At the r²SCAN level, interstitial nitrogen in rock-salt InAs shows a N binding energy (one added atom) of -1.02 eV, a relaxation volume of one N interstitial of 11.2 Å³ and a change in total cell magnetisation on addition of one nitrogen atom of 0.00 Bohr magnetons.

According to r²SCAN, HfFe$_{6}$Ga$_{6}$ (Immm) has a shear modulus G of 77 GPa and a Young modulus of 195 GPa.

According to r²SCAN+rVV10, ErAgS2 (I41md) has a formation energy from the elements of -1.56 eV/atom.

At the r²SCAN+rVV10 level, the (11-1) surface plane of Cs$_{2}$GeSe$_{3}$ (C2/m) shows an ionization potential of 4.41 eV.

According to r²SCAN, the (100) surface of InIr2O6 (P21/m) (remark: with the H2O split) has an energy of adsorption of H$_{2}$O at a metal or metalloid ion site of -1.37 eV and a relative energy of adsorption ΔE$_{ad}$(H$_{2}$O) − ΔE$_{ad}$(NH$_{3}$) at a surface metal or metalloid ion of -0.08 eV.

According to r²SCAN, a nitrogen interstitial in Ca$_{4}$Ni$_{3}$(CN)$_{2}$C (C2/m) has a N binding energy (one added atom) of 0.81 eV, a relaxation volume of one N interstitial of 14.0 Å³ and a change in total cell magnetisation on addition of one nitrogen atom of 0.00 Bohr magnetons.

At the r²SCAN level, γ-orthorhombic B shows a mass density of 2.57 g cm⁻³, a ΔE vs. competing phases of 29 meV/atom and an energy of cohesion of 6.16 eV/atom. In experiments on it, the density is 2.52 g/cm³ (γ (orthorhombic)). In experiments on B (phase not stated), the cohesive energy is 582 kJ/mol (atomisation enthalpy at 298 K).

At the GGA-PBEsol level, ScPt2In2 (P-3m1) shows a net magnetic moment μ of 0.00 μB per atom.

According to r²SCAN+rVV10, the (331) surface of fcc Ca (Fm-3m) has a γ$_{surf}$ of 0.63 J/m2.

At the r²SCAN+rVV10 level, NiV$_{2}$S$_{4}$ (P-3m1) shows a formation energy from the elements of -0.92 eV/atom.

According to r²SCAN, Pa2PtAl3 (P63/mmc) has a formation energy from the elements of -0.68 eV/atom.

According to r²SCANh, NaInTe$_{2}$ (Ibam) has a net magnetic moment μ of 0.00 μB per atom.